Computed values

DFT (r2SCAN) gives V<sub>3</sub>SrO<sub>8</sub> [Cm, #8] a V/N of 12 Å³/atom.
r2SCAN+rVV10 predicts that a Hg<sub>4</sub>Te<sub>3</sub>Se(100) slab [Pmn2<sub>1</sub>, #31] has a specific surface energy of 0.2 J/m2.
r2SCAN+rVV10 predicts that a Ruddlesden-Popper barium orthostannate(001) slab [I4/mmm, #139] has an ionization potential (IP) of 3.9 eV.
r2SCAN+rVV10 gives the (021) surface of PaCl<sub>5</sub> (protactinium pentachloride) [C2/c, #15] a specific surface energy of 0.1 J/m2.